{"formula": "Sr2Pd2Pb", "sg": "C2/c", "xc": "DFT (r2SCAN)", "theoretical band gap [eV]": 0.0}